hydroxylated monoclinic HfO2(-111), with 2.3 terminal OH and 2.3 bridging OH per nm², C atom (in C8H19N2OW; bonded to N and 3 C; one of 2 alike) of the adsorbed product of the step O-W(NtBu)2(NMe2)* + H2O → O-W(NtBu)2(OH)* + HNMe2 (earlier: W(NtBu)2(NMe2)2 binds at O-H and loses NMe2 as HNMe2), coverage 0.76 per nm²
functional: r²SCAN+rVV10
remark: the product may have lower forms
carbon–nitrogen bond length: 1.49 Å
C–C bond length: 1.53 Å
height above the topmost non-hydrogen atom of the adsorbate-free surface: 1.9 Å